amorphous In-Ga-Zn-O (In:Ga:Zn = 2:1:3), O atom (bonded to 1 In and 3 Zn at 1.89 to 2.11 Å), quenched structure 4, no defects
functional: r²SCAN
remark: such values missed their lab check; a learned potential made the glass
¹⁷O NMR quadrupolar coupling parameter C_Q: 2.31 MHz
electric-field-gradient (EFG) asymmetry η: 0.69

rutile MgF2 [P42/mnm], Se on F's site
functional: HSE06
remark: the host's gap may be too narrow; not checked against measurements
trap level Et − Ev (+2/+3): 2.87 eV
trap depth Ec − Et (+2/+3): 6.59 eV
trap level Et − Ev (+1/+2): 3.24 eV
trap depth Ec − Et (+1/+2): 6.23 eV
trap level Et − Ev (0/+1): 3.83 eV
trap depth Ec − Et (0/+1): 5.64 eV

clean Ir(111), surface Ir atom (bonded to 9 Ir, and to N of the adsorbate; 0.2 Å above the adsorbate-free surface's top heavy atom; one of 2 alike) beside intact adsorbed Hf(NEtMe)4, adsorbate coverage of 0.63 per nm²
functional: r²SCAN+rVV10
d_min(Ir–Ir): 2.73 angstrom
largest bonded Ir–Ir distance: 2.81 angstrom
length of the Ir-N bond to the adsorbed species: 2.15 angstrom

Al1 Sb1 [F-43m, No. 216], cadmium on the aluminum sublattice at the Al-core 90° Shockley partial dislocation, Burgers vector 1/6⟨112⟩, line along ⟨110⟩, glide plane (111), core structure: glide set, with the double-period reconstruction, one defect per 17.5 Å of line
functional: r²SCAN
remark: this method missed its lab check in Si; includes the potential of a charged line, which depends on the cell
binding energy to the dislocation in charge state -1 (positive = attractive): 0.07 eV

splitting of surface-bound HI into hydrogen and iodine adatoms on the (110) face of molybdenum already carrying 2.7 CH2CHCH2 per square nanometer, 1.12 nm² of surface per periodic cell
functional: harmonic transition-state theory on optB88-vdW//rev-vdW-DF2
remark: the same calculation in rev-vdW-DF2 missed its lab check on clean surfaces' barriers; any barrier to entering the layer is left out
log10(reaction probability per collision from the gas) at 300 °C, site blocking by the layer ignored: 0.0

4H-SiC, complex of Si-site Al and C-site F (Al_Si–F_C), ground-state configuration in each charge state
functional: HSE06
remark: not checked against measurements
formation energy change ΔE_form of the defect in charge state 0 for a -1.5% hydrostatic change in cell volume: 151 meV
formation energy change ΔE_form of the defect in charge state 0 for a +1.5% hydrostatic change in cell volume: -153 meV
ΔE_form (-2% biaxial strain, (001) plane, q = 0): 60 meV
ΔE_form (+2% biaxial strain, (001) plane, q = 0): -211 meV
change in defect formation energy at -1% strain under uniaxial stress along [100] for charge state 0, most favorable orientation: -76 meV
change in defect formation energy at +1% strain under uniaxial stress along [100] for charge state 0, most favorable orientation: -82 meV

low-density a-InGaZnO4 (ρ = 5.53 g/cm³), Ga atom (bonded to 4 O; 3.66 Å from the defect) (the lower in coupling of 2 such) at an O vacancy with one H 4.3 Å away (charge +1; as H on metal; the missing O was bonded to 3 Ga and 1 Zn; the metals nearest to the vacant site are Ga at 2.1 Å, Zn at 2.2 Å, Ga at 2.4 Å, Ga at 2.5 Å and Ga at 3.1 Å)
functional: LAK on r²SCAN geometries
remark: such values missed their lab check; a learned potential made the glass; the structure isn't a minimum in HSE06
quadrupole interaction constant C_Q of the ⁷¹Ga nucleus: -27.2 MHz

B- and P-doped silica glass with B:P:Si = 3:2:14 (simulated as Si28B6P4O75), reaction Si-O + H2S → Si-SH + H-O of one molecule with one Si-O bond, at one 1.6 Å bond selected for low product energy, attacked Si coordinated by 4 O, leaving O by 1 B and 1 Si, Si–O–B angle 140°
functional: rev-vdW-DF2 on r²SCAN+rVV10 geometries
remark: the same calculation in r2SCAN+rVV10 missed its lab check on reaction energies; the glass is a bond-switching model
net reaction energy E_rxn (reference: molecule in vacuum and empty glass matrix, negative values favorable): 0.15 eV

fluorinated hexagonal (wurtzite) ZnO(10-10) with a surface F density of 11.9 nm⁻², surface O atom (bonded to Zn, and to Mo of the adsorbate; 0.9 Å above the adsorbate-free surface's top heavy atom) beside intact adsorbed MoF6, adsorbate coverage of 0.75 per nm²
functional: r²SCAN on r²SCAN+rVV10 geometries
remark: the surface is metastable, as it has a lower form; partly dissociated, with a bond stretched by over 18%; at best metastable, as a reacted form is lower; a bond of the surface opens; less sure, as electrons probably drifted into a level that the hole pulls down
Bader charge on core-ionised O, counting the hole's positive charge: -0.53 e

As1 Ga1, complex of Ga-site Sn and a vacancy on the Ga sublattice (Sn_Ga–V_Ga), charge 0, spin 1, about Cs symmetry, nucleus: As with 3 Ga at 2.44 to 2.46 Å, 3.71 Å from the atom with the most spin, mean of 2 alike
functional: HSE06
remark: probably depends on the cell's size; the isotropic part lacks core polarization; in a test radical the isotropic part was over 25% off the all-electron value
⁷⁵As A-tensor principal value closest to zero: 143 MHz
⁷⁵As principal hyperfine coupling constant of intermediate magnitude: 147 MHz
⁷⁵As hyperfine principal component Azz (largest in magnitude): 309 MHz

amorphous In-Ga-Zn-O (In:Ga:Zn = 3:2:1), O atom (bonded to 2 In and 1 Ga; 3.70 Å from the defect) at an O vacancy (charge +2; the missing O was bonded to 2 In, 1 Ga and 1 Zn; nearest metals In at 2.3 Å, In at 2.3 Å, Ga at 2.3 Å, Zn at 2.4 Å and Ga at 3.6 Å)
functional: r²SCAN
remark: such values missed their lab check; a learned potential made the glass; includes a lasting rearrangement of the glass
¹⁷O NMR quadrupolar coupling parameter C_Q: 3.27 MHz
electric-field-gradient (EFG) asymmetry η: 0.70

GaS monolayer on a polar CuBiP2S6 monolayer, √3×√3 GaS on the Cu-free side of the 1×1 polar layer, rotated 30°, polar layer strained to match and polarized away from the interface
functional: HSE06 on r²SCAN+rVV10 geometries
remark: not checked against measurements
calculated band gap: 2.80 eV

W in place of an interfacial Ni atom in the NiAl(110)/Ru(0001) coincidence cell, solute on the most compressed Ni site, 1 solute per 0.93 nm², 8:15 surface-cell match, 30° rotation, Ru strained -0.2% and -2.2%
functional: r²SCAN
remark: not checked against measurements; an idealized interface, with no sites tried inside the Ru
bulk-to-segregation-site energy difference for the solute, substitutional in bulk NiAl as reference (negative = exothermic segregation): -0.05 eV

Al1 N1, complex of Al-site Hf and Al-site Li (Hf_Al–Li_Al), charge 0, spin 1/2, about C1 symmetry, nucleus: Al with 4 N at 1.87 to 1.91 Å, 1.91 Å from the atom with the most spin
functional: HSE06
remark: the isotropic part lacks core polarization
²⁷Al Fermi contact coupling A_iso: -24.2 MHz
axial part b of the aluminum-27 hyperfine interaction (A∥ = A_iso + 2b): 1.33 MHz

otherwise H-passivated Ge(110) surface, reaction GeCl2(g) → GeCl2* (addition to dangling bonds; the Ge atom bridges the two sites) at two bonded surface atoms (bare Ge and bare Ge), cell cross-section 1.36 nm² parallel to the surface
functional: rev-vdW-DF2//r²SCAN+rVV10
remark: not checked against measurements; one of the step's bonds has already formed
E_ads before reaction (negative = bound): -0.76 eV

V_Ga near the interface of SiO2 with the (1-100) face of GaN, 1.5 Å into the GaN from interface 2, at a site bonded to 4 N, Fermi level at the VBM of GaN, against α-Ga
functional: r²SCAN
remark: one site in one model; not checked against measurements
ΔHf (q = 0): 7.25 eV
ΔHf (q = -1): 8.08 eV
ΔHf (q = -2): 9.37 eV

bixbyite In2O3 [Ia-3], Co on In's site, charge -1, spin 3/2, on the In site with 6 O at a mean 2.19 Å, about C2 symmetry, nucleus: In with 6 O at 2.15 to 2.24 Å, 3.32 Å from the atom with the most spin, mean of 2 alike
functional: HSE06
remark: the sign means little, as η is near 1
e²Qq/h of ¹¹⁵In: -94.7 MHz
EFG asymmetry (Vxx − Vyy)/Vzz: 0.97

defect complex of Sn_Ga and F near the interface of amorphous HfO2 on amorphous InGaZnO4, at a depth of 1.1 Å in amorphous InGaZnO4 from interface 1
functional: HISS
remark: one site in one model; a lower state of another sort isn't counted; the passivant doesn't stay bonded at the defect; includes a wider rearrangement of the stack; not checked against measurements
dissociation energy for release of a free F atom, EF = E_VBM of a-InGaZnO4: 4.93 eV
energy required to remove the F atom to a free atom, with the Fermi level at midgap of amorphous InGaZnO4: 3.16 eV

CaMgSi2O6 with an amorphous structure, reaction Si-O + HF → Si-F + H-O of one molecule with one Si-O bond, single site picked for low TS energy, d(Si–O) = 1.62 Å, attacked Si coordination 4 O, leaving O coordination 1 Si + 2 Mg, angles to the bond at that O = 110°, 120°
functional: r²SCAN+rVV10
remark: not checked against measurements; a learned potential made the glass; other bonds change too; the search is unsure in glasses with a metal
reactant complex energy with respect to the isolated molecule and the empty glass: -0.58 eV

reconstructed clean β-Si3N4(0001), one impact of a neutral 25 eV Cl atom, at normal incidence, aim 0.1 Å from the highest Si, passing 0.10 Å from Si 0.6 Å beneath the top and 1.66 Å from N at the top, slab at T = 0 K, depths relative to the highest host atom (positive below, negative above)
functional: r²SCAN molecular dynamics
remark: one trajectory, not a mean
kinetic energy of the impinging particle at a simulation time of 63.7 fs: 0.59 eV
kinetic energy of the impinging particle at a simulation time of 96.8 fs: 0.70 eV
kinetic energy of the impinging particle at a simulation time of 173 fs: 0.47 eV
kinetic energy of the impinging particle at a simulation time of 200.7 fs: 1.26 eV
kinetic energy of the impinging particle at a simulation time of 225.7 fs: 1.07 eV
kinetic energy of the impinging particle at a simulation time of 295.9 fs: 0.19 eV

Si, complex of a substitutional C dopant and a substitutional S dopant (C_Si–S_Si), net magnetization 1 μB (q = +1), 0 μB (q = 0)
functional: r²SCAN
remark: such energies were too low in their lab check
vertical emission energy for radiative electron capture at charge state +1: 0.49 eV
E_opt (vertical), electron photoionization to the conduction band from charge 0: 0.65 eV
Eem for hole capture at q = 0 (vertical, if radiative): 0.12 eV
E_opt (vertical), hole photoionization to the valence band from charge +1: 0.29 eV

amorphous indium zinc oxide with an atomic In:Zn ratio of 1:3, O atom (bonded to 4 Zn; 3.49 Å from the defect) at interstitial H (charge +1; as a hydroxyl; nearest metals Zn at 2.3 Å, Zn at 2.4 Å, Zn at 2.5 Å, Zn at 2.8 Å and In at 3.3 Å)
functional: r²SCAN
remark: not checked against measurements; a learned potential made the glass; includes a lasting rearrangement of the glass; without the cell's charged background, about 0.2 eV higher per unit of positive charge; with the core hole its sign may differ
initial-state O 1s binding energy relative to the average for oxygen in the defect-free film: -0.10 eV
initial-state O 1s core-level binding energy shift relative to the same atom in the defect-free structure: -0.02 eV

amorphous In-Ga-Zn-O (In:Ga:Zn = 2:1:1), In atom (bonded to 5 O at 2.10 to 2.18 Å), quenched structure 8, no defects
functional: HSE06 on r²SCAN geometries
remark: such values missed their lab check, which had only other elements; a learned potential made the glass
¹¹⁵In quadrupole coupling C_Q (eQV_zz/h): 234 MHz

amorphous In-Ga-Zn-O (In:Ga:Zn = 4:1:1), O atom (bonded to 1 In, 1 Ga and 2 Zn at 1.88 to 2.39 Å), quenched structure 7, no defects
functional: HSE06 on r²SCAN geometries
remark: such values missed their lab check; a learned potential made the glass
¹⁷O NMR quadrupolar coupling parameter C_Q: 2.56 MHz

amorphous indium gallium oxide with an atomic In:Ga ratio of 2:1, O atom (neighbours Ga at 1.86 Å (which has 4 O), Ga at 1.88 Å (4 O), In at 2.08 Å (5 O); 1.87 Å from the defect) at an O vacancy (charge +2; the missing O was bonded to 3 In and 1 Ga; nearest metals Ga at 2.1 Å, In at 2.4 Å, In at 2.6 Å, Ga at 3.2 Å and In at 3.3 Å)
functional: r²SCAN with half a core hole
remark: such values missed their lab check; a learned potential made the glass
ΔE_onset (O K-edge XAS, relative to the same atom without the defect): 0.39 eV
O K-edge XAS spectral centroid relative to that of the same atom in the absence of the defect: 0.07 eV

NO-on-Se defect in unsupported monolayer InSe
functional: dielectric-dependent range-separated hybrid r²SCAN
most positive thermodynamically stable charge: 1 e
lower limit of the stable charge-state range: -1 e

clean Al(111), C atom (in C4H10AlO; bonded to 3 H and C; one of 2 alike) of the adsorbed product of the step AlMe2(OiPr) → AlMe(OiPr)* + Me*, adsorbate coverage of 0.91 per nm²
functional: RPBE ΔSCF on r²SCAN+rVV10 geometries
remark: not checked against measurements; the product may have lower forms; the hole is probably overscreened in this small cell
core-level C 1s binding-energy shift (relative to C bonded to 3 H and C in gaseous AlMe2(OiPr), after adding the adsorbate-free surface's work function): -0.80 eV

anatase-phase TiO2 with 1 Ti replaced by V and 1 O replaced by N in a cell of 16 formula units, cell relaxed to zero stress, most favorable configuration found, in space group Pm
functional: r²SCAN+rVV10
remark: not checked against measurements
O weight at the valence band maximum (VBM): 0.70
N weight at the valence band maximum (VBM): 0.19
V weight at the valence band maximum (VBM): 0.07
CBM Ti fraction: 0.87
CBM V fraction: 0.08

amorphous gallium zinc oxide with an atomic Ga:Zn ratio of 1:5, Zn atom (bonded to 4 O; 2.50 Å from the defect) at an O vacancy holding two H (charge +2; as one H on metal and a hydroxyl; the missing O was bonded to 4 Zn; nearest metals Zn at 1.9 Å, Zn at 1.9 Å, Zn at 2.3 Å, Zn at 2.9 Å and Zn at 3.1 Å)
functional: HSE06 on r²SCAN geometries
remark: such values missed their lab check; a learned potential made the glass; the sign means little, as η is near 1
⁶⁷Zn NMR quadrupolar coupling parameter C_Q: -23.2 MHz

free-standing (001) slab of monoclinic (P21/c) ZrO2 with 6 cation layers, p(2×1), clean surfaces, 1 substitutional Ta at Zr sites with 1 N at O sites per 54 Å² cell, dopants in the middle of the film
functional: r²SCAN+rVV10
remark: not checked against measurements
distance between the closest pair of Ta and N atoms: 1.96 angstrom
mean change of the bond vectors well away from the dopants: 0.02 angstrom

Os1 Si1 [Pm-3m, No. 221], rearranged configuration of N initially on the Os site
functional: RPBE
remark: not checked against measurements; a host atom left its site as it relaxed
formation energy above that of the most favorable N site, at the Os-rich extreme where the formation energy of a native defect falls to zero: 1.82 eV
formation energy above that of the most favorable N site, at the Si-rich extreme where the formation energy of a native defect falls to zero: 0.00 eV
E_f − E_f,min for N sites at mid-range chemical potentials: 0.00 eV

amorphous In-Zn oxide (In:Zn = 5:1), In atom (neighbours O at 2.06, 2.06, 2.17 and 2.17 Å; H at 1.87 Å; nearest metal Zn at 3.07 Å; 1.87 Å from the defect) at interstitial H (charge -1; as H on metal; nearest metals In at 1.9 Å, In at 2.0 Å, In at 2.8 Å, Zn at 3.0 Å and In at 3.2 Å)
functional: LAK on r²SCAN geometries
remark: such values missed their lab check, which had only other elements; a learned potential made the glass; usually not the lowest form at this charge; includes a lasting rearrangement of the glass
¹¹⁵In quadrupole coupling C_Q (eQV_zz/h): 337 MHz
electric-field-gradient (EFG) asymmetry η: 0.48